Calculated properties

Calculations on Li4NbO4 (I4/m, tetragonal) with DFT (PBEsol) yield a formation energy of -2.18 eV per atom.
With HSE06@PBE, we obtain for potassium hydrogen fluoride (I4/mcm, tetragonal) (-1.2% equibiaxial strain in (110)) a calculated band gap of 9.87 eV.